crystal  space group  method  volume [Å³ per atom]
Sn2Ga2Te5  P-3m1  DFT-LDA  27.9